Formula, Symmetry, System, Theory, Remark, Result
amorphous In-Ga-Zn-O (In:Ga:Zn = 1:3:2), -, metal atom (of those within 4 Å) whose 1s level changes most at interstitial H (charge +1), DFT (r2SCAN), such values missed their lab check; a learned potential made the glass, "mean absolute ⁶⁷Zn quadrupolar coupling constant C_Q over 10 sites where that atom is Zn 32.1 MHz; smallest absolute ⁶⁷Zn quadrupole coupling constant C_Q among 10 sites occupied by Zn 18.3 MHz; ⁶⁷Zn NMR quadrupolar coupling magnitude abs(C_Q), highest of 10 Zn sites 51.7 MHz; 1σ variation over 10 Zn sites in the unsigned ⁶⁷Zn NMR quadrupolar coupling C_Q 11.2 MHz; arithmetic mean of the unsigned ⁷¹Ga quadrupole couplings C_Q (eQV_zz/h) at 8 such gallium sites 17.7 MHz; magnitude of the weakest ⁷¹Ga NMR quadrupolar coupling C_Q among 8 such Ga sites 5.6 MHz"
the reaction Mo(N(CH3)2)4* → Mo(N(CH3)2)3* + N(CH3)2* on Mo(110) precovered with 1.7 N(CH3)2 per nm², -, 1.75 nm² cell, harmonic transition-state theory on rev-vdW-DF2, "this method missed its lab check on clean surfaces' barriers; may be too fast, as any rise to the separated fragments isn't counted", "decadic logarithm of the forward rate coefficient in s⁻¹ at 200 °C 12.2; decadic logarithm of the forward rate coefficient in s⁻¹ at 300 °C 12.3; decadic logarithm of the forward rate coefficient in s⁻¹ at 400 °C 12.4; log10(reaction probability per collision from the gas) at 300 °C, site blocking by the layer ignored 0.0"
MoOBr4(ads) → MoOBr3(ads) + Br(ads) on Si-terminated Mo3Si(110), -, -, r2SCAN+rVV10//rev-vdW-DF2, the same calculation in rev-vdW-DF2 missed its lab check, transition-state energy relative to the adsorbed reactant 0.10 eV; TS energy vs. gas-phase reactant -3.91 eV
the gas-phase dissociative electron attachment e⁻ + YH(OEt)2 → Y(OEt)2 + H⁻, -, -, PBE0-D3(BJ)//ωB97X-D3(BJ), not checked against measurements, 0 K thermochemical threshold energy 2.15 eV
clean Cu(111) surface versus an a-TiO2 surface with 4.1 OH groups per nm², -, "initial uptake of methoxo(methyl)bis(methylcyclopentadienyl)hafnium with no inhibitor, precursor at 10 Pa", transition-state theory on r2SCAN+rVV10 (no better than guessing on published processes), "this method missed its lab check on sticking probabilities; first steps on ideal surfaces, not a film's selectivity; one patch of a glass that a learned potential made; the limits are for a further step that takes 1 s or no time; this approach missed its lab check on selectivity; uptake on Cu(111) may be too high", lower limit of the common logarithm of the Cu(111)-to-TiO2 uptake-rate ratio at 150 °C -5.3; lower limit of the common logarithm of the Cu(111)-to-TiO2 uptake-rate ratio at 250 °C -5.9; lower limit of the common logarithm of the Cu(111)-to-TiO2 uptake-rate ratio at 350 °C -6.1; upper limit of the log10 uptake-rate ratio Cu(111)/TiO2 at 150 °C -0.1; upper limit of the log10 uptake-rate ratio Cu(111)/TiO2 at 250 °C -0.9; upper limit of the log10 uptake-rate ratio Cu(111)/TiO2 at 350 °C -1.8
AlOF in the amorphous phase, -, "reaction Al(HCOO)2* + F* + HCOOH(g) → Al(HCOO)3* + HF(g) at a top Al atom (originally bonded to 4 F and 2 O), in a rebuilt form of the surface, 1.39 nm² cell", HSE06-D3(BJ)//r2SCAN+rVV10, not checked against measurements; a state may be metastable; one site of one small amorphous model, ligand-uptake reaction energy 0.66 eV
decomposition of chemisorbed or physisorbed SiF3I to surface-bound SiF2I and F on Ni/Si-terminated NiSi(111), -, -, harmonic transition-state theory on rev-vdW-DF2, "this method missed its lab check on barriers; only an estimate, as no saddle converged", "decadic logarithm of the forward rate coefficient in s⁻¹ at 200 °C 8.5; decadic logarithm of the forward rate coefficient in s⁻¹ at 300 °C 9.1; decadic logarithm of the forward rate coefficient in s⁻¹ at 400 °C 9.5; log10(k_rev/s⁻¹) at 300 °C, per site at unit coverages -2.1; log10 of the fraction of gas-phase collisions with the surface that lead to reaction at 300 °C -4.0"
H2O2-mediated Ge–O bond scission in the GeO2 model cluster GeF3-OGe(OH)3 in water without cleavage of the etchant's O–O bond, -, "3 further explicit waters, etchant at 1 mol/L, associative path", ωB97M-V/SMD//B3LYP-D4, "this method missed its lab check; no saddle was found, so a constrained structure stands in for it", electronic energy of the first transition state (Ge-O bond formation) relative to the separated reactants -45.8 kJ mol⁻¹
"clean In2O3(111), bixbyite (D5_3) structure", -, "reaction In* + TaCl5(g) → [1 Ta in In's place, with 2 Cl adsorbed]* + InCl3(g) at a top In atom (originally bonded to 5 O), 1.78 nm² cell", rev-vdW-DF2//r2SCAN+rVV10, not checked against measurements, conversion reaction energy -3.65 eV
"bare Si(100), with buckled dimers (p(2×2))", -, "N atom (in C2H6N; bonded to 2 C, and to Si of the surface) of reacted Sn(NMe2)4 (split into C6H18N3Sn (on Si) and C2H6N (on Si)), coverage 0.85 per nm²", HSE06 ΔSCF on r2SCAN+rVV10 geometries, "its lab check passed, but had no case like this; other products may be lower", BE(N 1s) relative to E_vac of the surface prior to adsorption (single-line experimental calibration) 403.50 eV
the gas-phase dissociative electron attachment e⁻ + Rh(C5Me5) → Rh + C5Me5⁻, -, -, PBE0-D3(BJ)//ωB97X-D3(BJ), not checked against measurements; a ground state's spin is unsure; an atom's spin-orbit lowering may be too small, 0 K thermochemical threshold energy 1.63 eV
OH-terminated amorphous InGaZnO4 (6.9 OH nm⁻²), -, "reaction O-H* + HfCl4 → O-HfCl3* + HCl at a full inhibitor layer of (dimethylamino)trimethylsilane (bound by SiMe3(NMe2) + H* → SiC3H9* + C2H7N; 3.4 per nm²), less one molecule per cell,, 1.16 nm² cell", HSE06-D3(BJ)//r2SCAN+rVV10, "not checked against measurements; from a constrained structure, not a true saddle; one patch of a glass that a learned potential made; the slab has a lower form; the top may be a constrained point on the way into the layer", "E_TS − E(separated reactants) -0.42 eV; transition-state destabilization by the inhibitor (positive if raised), inhibited minus uninhibited surface at their respective best sites 1.47 eV"
"adsorbed Cu monomer on compressively strained Rh(111) (1.5%, biaxial)", -, -, RPBE, not checked against measurements, adatom migration barrier for hopping in the most favourable direction 0.097 eV
polar tetragonal (P4mm) BaTiO3(001) slab between the (001) faces of two short-circuited platinum electrodes, -, "17 cation planes thick, ending in BaO, at -2% biaxial strain, fcc Pt strained to fit the film, abrupt single-domain model, at the interface that the polarization points toward", r2SCAN+rVV10, not checked against measurements, areal number density of film Ba to electrode Pt contacts 33.1 per nm²; smallest interatomic separation between film-side Ba and electrode-side Pt 3.13 Å; average Ba(film)–Pt(electrode) contact distance 3.95 Å
electron-impact production of F⁺ from gaseous AuF with neutral Au and 2 free electrons in the final state, -, -, ωB97M-V//ωB97X-D3(BJ), not checked against measurements, 0 K thermochemical threshold energy 20.50 eV
low quartz (silicon(IV) oxide), -, "interstitial oxygen, in its lowest form at each charge", hybrid DFT (HSE06), not checked against measurements, relaxation volume in charge state -1 with the Fermi level at the valence band maximum 7.8 Å³; relaxation volume in charge state -1 with the Fermi level at the conduction band minimum -9.0 Å³
the asymmetric 33° grain boundary (-1 -4 5 14)/(-1 -5 6 13) in hcp Ru, -, -, DFT (r2SCAN), -, area-normalised excess volume 0.33 Å; nearest-neighbor Ru-Ru distance (shortest) 2.29 Å
Cl_i in a-In-Ga-O (In:Ga = 1:5), -, "at a site where it rests at charge -1 as a chloride ion, with Cl bonded to Ga at 2.33 Å, Ga at 2.67 Å, Fermi level at the conduction band minimum, against ½Cl2", hybrid DFT (HSE06), a learned potential made the glass; not checked against measurements; one site in one model, charged-state formation energy (q = -1) -1.08 eV
SiH2Br2 adsorbed on the (10-12) facet of NbSi2 with Si as the terminating layer, -, -, r2SCAN+rVV10//rev-vdW-DF2, "the same calculation in rev-vdW-DF2 missed its lab check; some starts fell apart, so it may be short-lived", "adsorption energy E_ads (negative = bound) -1.04 eV; formation energy relative to HBr(g), SiH4(g) and H2(g) -2.63 eV"
o-hafnium(IV) oxide, Pca2_1, ruthenium interstitial, r2SCAN with HSE06 band edges, a lower state may be missing; such peaks were too low in GaN, luminescence peak if a centre of charge 0 captures a hole radiatively 2.45 eV
clean (110) facet of rutile-structured SnO2, -, "reaction Sn(HCOO)4* + 4 H* (on O) → Sn vacancy holding 4 H + Sn(HCOO)4(g) at a top Sn atom (originally bonded to 5 O), 1.29 nm² cell", RPBE//r2SCAN+rVV10, not checked against measurements; a state may be metastable; sensitive to the slab's thickness; the last uptake includes an O atom's return to its site, desorption energy (E_des) of the etch product 0.40 eV
"one Re atom on a perfect, vacancy-free 1H-NbS2 ML sheet (freestanding)", -, at the transition state for passing through, rev-vdW-DF2, -, E_def(sheet) 5.32 eV
amorphous ternary oxide containing indium and zinc in a mole ratio of 1 to 3, -, "Zn atom (bonded to 4 O; 3.96 Å from the defect) at interstitial H (charge -1; as H on metal; nearest metals Zn at 1.7 Å, Zn at 1.8 Å, Zn at 2.5 Å, Zn at 2.6 Å and Zn at 3.0 Å)", DFT (r2SCAN), such values missed their lab check; a learned potential made the glass; usually not the lowest form at this charge; includes a lasting rearrangement of the glass, ⁶⁷Zn C_Q -15.9 MHz; η (EFG) 0.41
amorphous SiOCN with 11% H (modelled as Si40O40N18C10H14), -, "reaction Si-C + H2O → Si-OH + H-C of one molecule with one Si-C bond, at one 1.88 Å bond picked as typical, with the attacked Si bonded to 2 O, 1 N and 1 C, and the leaving C to 4 Si at angles of 105°, 111° and 122° to the bond", r2SCAN+rVV10, this method missed its lab check on reaction energies; the glass is a bond-switching model; other bonds change too, product-state energy with the free molecule plus empty glass as the zero of energy (negative = more stable) -0.24 eV